With transition-state theory on r2SCAN+rVV10, we obtain for tricarbonyl(trimethylenemethane)ruthenium adsorbed on a full inhibitor layer of butanethiol (bound by BuSH + OH* → C4H9S* + H2O; 5.8 per nm²) on hydroxylated (0001) surface of hexagonal La2O3 with 10.0 OH groups per nm² (10 Pa gas pressure, 1.20 nm² cell) (remark: not checked against measurements; the slab has a lower form; the surface has many forms, and lower ones may exist; with estimated vibrations) a log10 of the equilibrium fractional coverage by the intact molecule, ignoring reactions (250 °C) of -10.9.
Calculations on HfCl4 adsorbed on a full inhibitor layer of benzoic acid (bound by PhCOOH + OH* → C7H5O2* + H2O; 3.4 per nm²) on amorphous SiO2 with 4.1 OH/nm² (10 Pa gas pressure, 1.45 nm² cell) with transition-state theory on r2SCAN+rVV10 (remark: not checked against measurements; one patch of a glass that a learned potential made; the slab has a lower form; with estimated vibrations) yield a log10 of the equilibrium fractional coverage by the intact molecule, ignoring reactions (250 °C) of -4.0.